{"compound": "trigonal ZrSiC2", "space_group": "P3m1", "method": "DFT-PBEsol", "a [Å]": 3.298, "lattice parameter c [Å]": 11.16, "density ρ [g/cc]": 4.525, "⟨dNN⟩ [Å]": 1.987, "separation of the closest pair of atoms [Å]": 1.883}
{"compound": "anatase-type ZrO2", "system": "substitutional Nb on the Zr site, sublattice concentration 1/10", "method": "DFT-PBEsol", "a [Å]": 4.002, "lattice parameter c [Å]": 10.55, "doped-site bond distance d_avg, averaged over the 6 nearest neighbours [Å]": 2.036, "relative change in mean atomic volume [%]": -0.788}
{"compound": "BaScGeSi", "space_group": "Amm2", "method": "DFT-PBE", "a [Å]": 3.868, "unit-cell parameter b [Å]": 4.258, "lattice parameter c [Å]": 13.18, "density ρ [g/cc]": 4.329, "⟨dNN⟩ [Å]": 2.796, "separation of the closest pair of atoms [Å]": 2.541}
{"compound": "InAl3C3", "space_group": "P-6m2", "method": "DFT-r2SCAN", "a [Å]": 3.405, "lattice parameter c [Å]": 9.460}
{"compound": "orthorhombic Ga4PSb3", "space_group": "Amm2", "method": "DFT-PBEsol", "a [Å]": 4.206, "unit-cell parameter b [Å]": 8.418, "lattice parameter c [Å]": 11.89, "density ρ [g/cc]": 5.328, "⟨dNN⟩ [Å]": 2.507, "average distance between Ga and its 4 nearest neighbours [Å]": 2.578}
{"compound": "monoclinic In3Ga3P2As4", "space_group": "Pm", "system": "substitutional Si on the P site (next to 1 Ga and 3 In), sublattice concentration 1/4", "method": "DFT-PBEsol", "a [Å]": 7.063, "unit-cell parameter b [Å]": 4.108, "lattice parameter c [Å]": 10.16, "doped-site bond distance d_avg, averaged over the 4 nearest neighbours [Å]": 2.497, "relative change in mean atomic volume [%]": 0.445}
{"compound": "rock-salt CdO", "system": "substitutional F on the O site, sublattice concentration 1/16", "method": "DFT-PBE", "a [Å]": 4.800, "doped-site bond distance d_avg, averaged over the 6 nearest neighbours [Å]": 2.484, "relative change in mean atomic volume [%]": 1.299}
{"compound": "orthorhombic YHfTi2", "space_group": "Pmm2", "method": "DFT-PBE", "a [Å]": 3.178, "unit-cell parameter b [Å]": 4.926, "lattice parameter c [Å]": 5.664, "density ρ [g/cc]": 6.801, "⟨dNN⟩ [Å]": 3.006, "average distance between Ti and its 12 nearest neighbours [Å]": 3.160}
{"compound": "hexagonal TaMoS2Te2", "space_group": "P-6m2", "system": "substitutional W on the Mo site, sublattice concentration 1/4", "method": "PBE+D3(BJ)", "a [Å]": 3.280, "lattice parameter c [Å]": 13.28, "doped-site bond distance d_avg, averaged over the 6 nearest neighbours [Å]": 2.428, "relative change in mean atomic volume [%]": 0.161}
{"compound": "tetragonal RbCa2AsSe", "space_group": "I-4m2", "system": "substitutional P on the Se site, sublattice concentration 1/5", "method": "DFT-r2SCAN", "a [Å]": 4.974, "lattice parameter c [Å]": 16.43, "doped-site bond distance d_avg, averaged over the 2 nearest neighbours [Å]": 2.766, "relative change in mean atomic volume [%]": 0.069}
{"compound": "monoclinic Ga4TeSe3", "space_group": "Cm", "method": "r2SCAN+D3(BJ)", "a [Å]": 33.28, "unit-cell parameter b [Å]": 3.841, "lattice parameter c [Å]": 6.634, "density ρ [g/cc]": 5.130, "⟨dNN⟩ [Å]": 2.467, "lattice angle β of the conventional cell [degrees]": 100.7}
{"compound": "orthorhombic Zr6CN5", "space_group": "Cmmm", "method": "DFT-PBEsol", "a [Å]": 4.562, "unit-cell parameter b [Å]": 13.73, "lattice parameter c [Å]": 4.577, "density ρ [g/cc]": 7.294, "⟨dNN⟩ [Å]": 2.275, "separation of the closest pair of atoms [Å]": 2.267}